r²SCAN+rVV10 gives a neutral interstitial oxygen atom in PtTe in R3̄m (28-atom cell) a density of states within about 0.4 eV of the Fermi energy of 0.412 states/eV per atom.

DFT (PBE) gives O₆Pb₂TiZr in Pmm2 a calculated largest E_g near the Fermi energy of 2.238 eV and a calculated energy gap between occupied and unoccupied states of 2.238 eV.

DFT (r2SCAN) gives FePtPd in P1 a total magnetic moment per atom of 1.3 μB/atom.

AM05 predicts that the (001) surface plane of BiPdSb in P1̄ (12.6 Å film) has a workfunction of 3.8 eV.